Computed values

a-HfO2 slab with 6.7 surface OH per nm², tris(methylcyclopentadienyl)yttrium adsorbed on a full inhibitor layer of (dimethylamino)trimethylsilane (bound by SiMe3(NMe2) + H* → SiC3H9* + C2H7N; 2.5 per nm²), less one molecule per cell,, in-plane cell area 1.19 nm²
functional: transition-state theory on HSE06-D3(BJ)//r²SCAN+rVV10
remark: not checked against measurements; one patch of a glass that a learned potential made; with estimated vibrations
Arrhenius desorption activation energy of the intact molecule at 250 °C: 1.14 eV
common logarithm of k_des in s⁻¹ for the molecularly adsorbed species leaving intact at 150 °C: 4.7
common logarithm of k_des in s⁻¹ for the molecularly adsorbed species leaving intact at 250 °C: 7.3
common logarithm of k_des in s⁻¹ for the molecularly adsorbed species leaving intact at 350 °C: 9.0

clean (110) surface of tungsten, reaction Mo(MeCp)(CO)2(NO) → O* + C8H7MoNO2* (Mo(MeCp)(CO)2(NO) = dicarbonyl(methylcyclopentadienyl)(nitrosyl)molybdenum) at a full inhibitor layer of butanethiol (bound by BuSH → C4H9S* + ½ H2; 6.1 per nm²), 1.48 nm² slab cell, gas phase at 10 Pa
functional: transition-state theory on rev-vdW-DF2//r²SCAN+rVV10
remark: not checked against measurements; a structure isn't fully relaxed; from a constrained structure, not a true saddle; the inhibitors move aside, over an unknown barrier; with estimated vibrations
Arrhenius activation energy for reaction from the adsorbed state (250 °C): 5.17 eV
log k (base 10, k in s⁻¹) for the surface reaction from the adsorbed state at 250 °C: -40.9
log10 of the reactive sticking probability at 250 °C: -56.2

clean (0001) surface of ruthenium, reaction Ru(tmm)(CO)3 → C7H5O3Ru* + H* (by C-H scission; Ru(tmm)(CO)3 = tricarbonyl(trimethylenemethane)ruthenium) at a full inhibitor layer of diethyl sulfide (bound by Et2S → C2H5S* + C2H5*; 2.5 per nm²), in-plane cell area 1.57 nm²
functional: optB88-vdW//r²SCAN+rVV10
remark: not checked against measurements; from a constrained structure, not a true saddle; the inhibitors move aside, over an unknown barrier; the top may be a constrained point on the way into the layer
ΔE_TS (vs. separated reactants): 0.32 eV
transition-state energy difference between the inhibited and uninhibited surfaces (inhibited − uninhibited, each at its best site): 3.05 eV

a-SiO2 slab with 4.1 surface OH per nm², dicarbonyl(cyclopentadienyl)(ethyl)ruthenium adsorbed on a full inhibitor layer of bis(dimethylamino)dimethylsilane (bound by SiMe2(NMe2)2 + H* → SiC4H12N* + C2H7N; 2.1 per nm²), 1.45 nm² slab cell, gas phase at 10 Pa
functional: transition-state theory on HSE06-D3(BJ)//r²SCAN+rVV10
remark: not checked against measurements; one patch of a glass that a learned potential made; the slab has a lower form; with estimated vibrations
log10(equilibrium coverage) of the molecularly adsorbed species at 250 °C, as a fraction of sites and with reactions neglected: -7.1

pristine (100) surface of TiN, reaction MoCl5 → MoCl5* (between the inhibitors) at a full inhibitor layer of 1,2-ethanedithiol (bound by ethanedithiol → C2H5S2* + ½ H2; 3.4 per nm²), in-plane cell area 1.78 nm²
functional: r²SCAN+rVV10
remark: not checked against measurements; the inhibitors move aside, over an unknown barrier; the reference layer relaxed to a lower form; the top may be a constrained point on the way into the layer
ΔE_TS (vs. separated reactants): -1.57 eV

clean (111) surface of copper, reaction Ta(NtBu)(NMe2)3 → C10H26N4Ta* + H* (by C-H scission; Ta(NtBu)(NMe2)3 = (tert-butylimido)tris(dimethylamido)tantalum), 1.48 nm² slab cell, gas phase at 10 Pa
functional: transition-state theory on r²SCAN+rVV10
remark: this method missed its lab check on sticking probabilities; assumes that the H is carried off
log10(r_net / s⁻¹) per site at 150 °C, competing reactions neglected: 3.5
log10(r_net / s⁻¹) per site at 250 °C, competing reactions neglected: 4.1
log10(r_net / s⁻¹) per site at 350 °C, competing reactions neglected: 3.8
log10(r_net / s⁻¹) per site at 450 °C, competing reactions neglected: 2.9

amorphous Si3N4 with 4.3 NH2 and 4.3 NH per nm², tricarbonyl(trimethylenemethane)ruthenium adsorbed on a full inhibitor layer of pinacolborane (bound by HBpin + H* → BC6H12O2* + H2; 1.7 per nm²), less one molecule per cell,, 1.16 nm² cell
functional: transition-state theory on optB88-vdW//r²SCAN+rVV10
remark: not checked against measurements; one patch of a glass that a learned potential made; the slab has a lower form; with estimated vibrations
Arrhenius desorption activation energy of the intact molecule at 250 °C: 0.86 eV
common logarithm of k_des in s⁻¹ for the molecularly adsorbed species leaving intact at 150 °C: 7.3
common logarithm of k_des in s⁻¹ for the molecularly adsorbed species leaving intact at 250 °C: 9.3
common logarithm of k_des in s⁻¹ for the molecularly adsorbed species leaving intact at 350 °C: 10.6